DFT results

When monoclinic BaZnTiF$_7$ (P2$_1$/c) is calculated with r2SCAN+U, the closest Ti–F contact distance is 1.88 Å, the closest Zn–F contact distance is 1.92 Å and the closest Ba–F contact distance is 2.63 Å. When Na2Hf(BO3)2 (R-3) is calculated with r2SCAN meta-GGA, the closest B–O contact distance is 1.38 Å, the closest Hf–O contact distance is 2.08 Å and the closest Na–O contact distance is 2.36 Å. We ran r2SCAN meta-GGA on tetragonal Y$_2$GaAlC (P4/mmm) and found that its closest Al–C contact distance is 1.95 Å, its closest Y–C contact distance is 2.49 Å and its closest Y–Ga contact distance is 3.16 Å. When orthorhombic KLiPuSe$_3$ (Cmcm) is calculated with r2SCAN+rVV10, the closest Li–Se contact distance is 2.50 Å, the closest Pu–Se contact distance is 2.83 Å and the closest K–Se contact distance is 3.30 Å. We ran r2SCAN meta-GGA on orthorhombic Ag$_3$PtF$_8$ (C222) and found that its closest Pt–F contact distance is 1.94 Å and its closest Ag–F contact distance is 2.11 Å. We ran r2SCAN+rVV10 on AlTi4Te8 (F-43m) and found that its closest Al–Te contact distance is 2.63 Å and its closest Ti–Te contact distance is 2.71 Å. We ran r2SCAN+U on monoclinic TlMnCrO$_6$ (C2) and found that its closest Cr–O contact distance is 1.83 Å, its closest Mn–O contact distance is 1.87 Å and its closest Tl–O contact distance is 2.22 Å. We ran r2SCAN meta-GGA on tetragonal MgAg$_5$Ga$_2$ (I4/mmm) and found that its d$_{NN}$(Ag–Ag) is 2.86 Å, its closest Ag–Ga contact distance is 2.86 Å and its closest Mg–Ag contact distance is 2.86 Å.